Computed values

We ran PBEsol on HSE06 geometries on interstitial H (charge +1; 5.6 Å into the amorphous HfO2 from the interface; nearest its centre are H at 0.0 Å, O at 1.0 Å and O at 1.8 Å) in a stack of amorphous HfO2 on amorphous In3GaZn2O8 (remark: atoms' shifts narrowly missed their lab check; one small model of the interface) and found that its defect-induced initial-state O 1s CLS of a single atom at 1.0 Å from the centre of the defect is 1.26 eV, its defect-induced initial-state O 1s CLS of a single atom at 1.8 Å from the centre of the defect is 0.34 eV, its defect-induced initial-state Hf 4f CLS of a single atom at 2.3 Å from the centre of the defect is 0.44 eV, its defect-induced initial-state O 1s CLS of a single atom at 2.4 Å from the centre of the defect is 0.16 eV, its defect-induced initial-state Hf 4f CLS of a single atom at 2.5 Å from the centre of the defect is 0.16 eV and its defect-induced initial-state O 1s CLS of a single atom at 2.7 Å from the centre of the defect is 0.16 eV.
When interstitial H (charge -1; 0.5 Å into the amorphous SiO2 from the interface; nearest its centre are H at 0.0 Å, Si at 1.5 Å and Hf at 2.1 Å) in a stack of amorphous SiO2 with a monoclinic HfO2(001) overlayer is calculated with PBEsol on HSE06 geometries (remark: atoms' shifts narrowly missed their lab check; one small model of the interface), the initial-state O 1s core-level shift (CLS) in binding energy due to the defect for a single atom at 3.0 Å from its centre (lower in value of 2 inequivalent sites there) is -0.51 eV, the initial-state O 1s core-level shift (CLS) in binding energy due to the defect for a single atom at 3.0 Å from its centre (higher in value of 2 inequivalent sites there) is -0.32 eV, the defect-induced initial-state Si 2p CLS of a single atom at 3.0 Å from the centre of the defect is -0.28 eV and the defect-induced initial-state O 1s CLS of a single atom at 3.3 Å from the centre of the defect is -0.43 eV.
We ran PBEsol on HSE06 geometries on a Ge dangling bond (backed by two Si and one Ge) (charge -1; 0.9 Å into the Si0.25Ge0.75 from the interface; nearest its centre are Ge at 0.0 Å, Si at 2.4 Å and Si at 2.5 Å) in a stack of SiO2 on relaxed Si0.25Ge0.75(001) (remark: atoms' shifts narrowly missed their lab check; one small model of the interface; the alloy is an ordered stand-in) and found that its defect-induced initial-state O 1s CLS of a single atom at 3.3 Å from the centre of the defect is -0.23 eV, its defect-induced initial-state O 1s CLS of a single atom at 3.4 Å from the centre of the defect is -0.27 eV, its defect-induced initial-state Si 2p CLS of a single atom at 3.6 Å from the centre of the defect is -0.33 eV, its defect-induced initial-state Si 2p CLS of a single atom at 3.8 Å from the centre of the defect is -0.32 eV, its defect-induced Ge 2p XPS binding energy shift in the initial-state approximation, averaged over 2 atoms located 3.9 Å from the center of the defect is -0.33 eV and its defect-induced initial-state Si 2p CLS of a single atom at 3.9 Å from the centre of the defect is -0.22 eV.
We ran PBEsol on HSE06 geometries on an O vacancy with 2 N in place of 2 O beside it (charge 0; 0.7 Å into the amorphous Al2O3 from the interface; nearest its centre are N at 1.0 Å, Al at 1.3 Å and Al at 1.7 Å) in a stack of amorphous InGaZn4O7 capped with amorphous Al2O3 (remark: atoms' shifts narrowly missed their lab check; one small model of the interface; includes a wider rearrangement of the stack; atoms move off their sites) and found that its initial-state O 1s core-level shift (CLS) in binding energy due to the defect for a single atom at 3.4 Å from its centre (higher in value of 2 inequivalent sites there) is 0.48 eV, its defect-induced initial-state O 1s CLS of a single atom at 3.6 Å from the centre of the defect is 0.60 eV, its defect-induced initial-state O 1s CLS of a single atom at 3.8 Å from the centre of the defect is 0.16 eV, its defect-induced initial-state O 1s CLS of a single atom at 4.0 Å from the centre of the defect is -0.10 eV, its defect-induced initial-state O 1s CLS of a single atom at 4.3 Å from the centre of the defect is -0.72 eV and its defect-induced initial-state O 1s CLS of a single atom at 4.5 Å from the centre of the defect is 0.11 eV.
When interstitial H (charge 0; spin moment 1 μB; 1.4 Å into the amorphous SiO2 from the Si/SiO2 interface at the channel's upper face; nearest its centre are H at 0.0 Å, Si at 1.5 Å and O at 2.5 Å) in a stack of HfO2/SiO2 on a (001)-oriented silicon substrate is calculated with PBEsol on HSE06 geometries (remark: atoms' shifts narrowly missed their lab check; one small model of the interface), the defect-induced initial-state O 1s CLS of a single atom at 3.6 Å from the centre of the defect is 0.03 eV, the defect-induced Si 2p XPS binding energy shift in the initial-state approximation, averaged over 2 atoms located 3.7 Å from the center of the defect is -0.02 eV, the defect-induced initial-state O 1s CLS of a single atom at 3.7 Å from the centre of the defect is -0.01 eV, the defect-induced initial-state O 1s CLS of a single atom at 3.9 Å from the centre of the defect is 0.04 eV, the defect-induced initial-state O 1s CLS of a single atom at 4.0 Å from the centre of the defect is 0.00 eV and the defect-induced initial-state Si 2p CLS of a single atom at 4.2 Å from the centre of the defect is 0.03 eV.
When an O vacancy (3.9 Å into the monoclinic HfO2(010) from the electrode's outer plane; nearest its centre are O at 2.0 Å, O at 2.2 Å and Hf at 2.2 Å) in a stack of monoclinic HfO2(010) film with W(110) top and bottom electrodes and 5.6 × 10¹⁴ cm⁻² of extra oxygen is calculated with PBEsol on r2SCAN geometries (remark: atoms' shifts narrowly missed their lab check; one small model of the interface; includes a wider rearrangement of the stack), the defect-induced initial-state O 1s CLS of a single atom at 2.7 Å from the centre of the defect is 0.04 eV, the defect-induced initial-state Hf 4f CLS of a single atom at 2.8 Å from the centre of the defect is -0.72 eV, the defect-induced initial-state O 1s CLS of a single atom at 2.9 Å from the centre of the defect is -0.09 eV, the defect-induced O 1s XPS binding energy shift in the initial-state approximation, averaged over 2 atoms located 3.0 Å from the center of the defect is 0.04 eV, the initial-state O 1s core-level shift (CLS) in binding energy due to the defect for a single atom at 3.2 Å from its centre (lower in value of 2 inequivalent sites there) is -0.70 eV and the initial-state O 1s core-level shift (CLS) in binding energy due to the defect for a single atom at 3.2 Å from its centre (higher in value of 2 inequivalent sites there) is -0.35 eV.
When an O vacancy (charge 0; 2.1 Å into the amorphous Al2O3 from the interface at the C face (000-1) of 4H-SiC; nearest its centre are Al at 1.5 Å, Al at 1.7 Å and O at 2.0 Å) in a stack of Al2O3/4H-SiC(0001) interface is calculated with PBEsol on HSE06 geometries (remark: atoms' shifts narrowly missed their lab check; one small model of the interface), the defect-induced initial-state O 1s CLS of a single atom at 2.8 Å from the centre of the defect is 0.58 eV, the defect-induced initial-state Al 2p CLS of a single atom at 2.8 Å from the centre of the defect is -0.04 eV, the defect-induced initial-state O 1s CLS of a single atom at 2.9 Å from the centre of the defect is -0.26 eV, the initial-state O 1s core-level shift (CLS) in binding energy due to the defect for a single atom at 3.0 Å from its centre (lower in value of 2 inequivalent sites there) is 0.09 eV, the initial-state O 1s core-level shift (CLS) in binding energy due to the defect for a single atom at 3.0 Å from its centre (higher in value of 2 inequivalent sites there) is 0.25 eV and the defect-induced initial-state O 1s CLS of a single atom at 3.1 Å from the centre of the defect is -0.31 eV.
We ran PBEsol on HSE06 geometries on an O vacancy (charge 0; 0.2 Å into the amorphous InGaZnO4 from the interface; nearest its centre are Ga at 1.5 Å, Zn at 1.6 Å and Al at 2.2 Å) in a stack of amorphous InGaZnO4 capped with amorphous Al2O3 (remark: atoms' shifts narrowly missed their lab check; one small model of the interface) and found that its defect-induced initial-state O 1s CLS of a single atom at 3.2 Å from the centre of the defect is -0.46 eV, its initial-state O 1s core-level shift (CLS) in binding energy due to the defect for a single atom at 3.4 Å from its centre (lower in value of 2 inequivalent sites there) is -0.09 eV, its initial-state O 1s core-level shift (CLS) in binding energy due to the defect for a single atom at 3.4 Å from its centre (higher in value of 2 inequivalent sites there) is -0.03 eV, its defect-induced initial-state Zn 2p CLS of a single atom at 3.6 Å from the centre of the defect is 0.11 eV and its defect-induced initial-state O 1s CLS of a single atom at 3.8 Å from the centre of the defect is 0.32 eV.